Calculated properties

With r2SCAN with HSE06 band edges, we obtain for vanadium (V, which isn't a vacancy) on Al's site in ScAl7N8 in Cm (an ordered alloy, on the 2a site with 4 N neighbours at a mean 1.91 Å) (remark: this method missed its lab check on levels) a zero-phonon line energy E<sub>ZPL</sub> for capture of a hole by the defect with charge 0 of 2.76 eV, a reorganization energy for hole capture by the q = 0 defect of 0.73 eV, a mean phonon energy E<sub>ph</sub> for capture of a hole by the 0 charge state of 82 meV, a lower bound to the Huang-Rhys S factor for hole capture at a centre in charge state 0 of 8.9, a classical barrier ΔE<sub>b</sub> for non-radiative hole capture in the 0 charge state of 1.41 eV and an emission bandwidth at 300 K for hole capture by a center of charge 0 of 0.60 eV.